Computed values

We ran GGA-PBE on HfTiMo2CN3 [P3m1] (1 + 1 superlattice) and found that its average volume per atom is 10.7 Å³ per atom. We ran GGA-PBEsol on NiCuAl [P3m1, trigonal] and found that its average volume per atom is 12.1 Å³ per atom.